* Ti3SiN4 (space group Pm-3m, #221): r2SCAN meta-GGA d_NN(Si–N) 2.11 Å, d_NN(Ti–N) 2.11 Å
* Mg2Ti3O8 (space group C2/m): r2SCAN meta-GGA d_NN(Ti–O) 1.89 Å, d_NN(Mg–O) 2.10 Å
* C8H12CoN2O4S (space group Pmc21, #26): r²SCAN+rVV10 d_NN(N–H) 1.02 Å, d_NN(H–C) 1.09 Å, nearest-neighbour spacing d(C–C) 1.39 Å, d_NN(O–S) 1.48 Å, d_NN(Co–O) 2.05 Å
* Mg2HfO4 (space group C2/m, #12): r2SCAN meta-GGA d_NN(Mg–O) 1.96 Å, d_NN(Hf–O) 2.06 Å
* Ti8CO4 (space group P-4m2, #115): r2SCAN meta-GGA d_NN(Ti–O) 2.04 Å, d_NN(Ti–C) 2.09 Å
* BaPr2NiO5 (space group Immm, #71): r²SCAN+U d_NN(Ni–O) 1.93 Å, d_NN(Pr–O) 2.39 Å, d_NN(Ba–O) 2.99 Å
* 1T-MoS2 (space group P-3m1): r²SCAN+rVV10 d_NN(Mo–S) 2.42 Å
* CsBaPS4 (space group Pnma, #62): r²SCAN+rVV10 d_NN(P–S) 2.04 Å, d_NN(Ba–S) 3.15 Å, d_NN(Cs–S) 3.50 Å